DFT (PBE) predicts that TaPbSe2 (P-6m2, hexagonal) has a DOS near EF (about ±0.2 eV) of 0.422 states/eV per atom and an average electron speed at the Fermi level of 5.152 10⁵ m/s. rSCAN gives a Hg-on-Al substitution (next to 6 Al and 6 Ti) in TiNbAlC (P-6m2, hexagonal) (1 out of 8) (remark: doubtful: it includes the strain energy of another functional's geometry) a substitutional energy of 0.58 eV. r2SCAN meta-GGA gives NbMoN2 (P-6m2, hexagonal) a lattice constant a of 2.915 Å and a lattice parameter c of 11.38 Å. r2SCAN meta-GGA gives a (0001)-oriented surface of Ni2O3 (R-3c, rhombohedral) (film thickness 4.4 Å) (remark: doubtful: it includes the strain energy of another functional's geometry) a surface energy σ of 0.95 J/m^2. r2SCAN meta-GGA gives a (101)-oriented surface of PtS-type PtO (film thickness 5.3 Å) (remark: doubtful) a vacuum work function of 5.69 eV. HSE06@PBE predicts that a sheet of NbSeSBr2 (P-1, triclinic) (2 monolayers) has an E_vac − E_CBM of 3.35 eV. DFT-LDA predicts that ScCu2InO4 (P-3m1, trigonal) has a C13 of 122.2 GPa, a C33 of 401.4 GPa and a C44 of 18.49 GPa. PBE+D3(BJ) predicts that a Cl-on-O substitution (next to 5 Ca and 1 Cd) in Ca3CdO4 (Cmmm, orthorhombic) (1 out of 16) (remark: doubtful: it includes the strain energy of another functional's geometry) has a substitutional energy of 3.60 eV.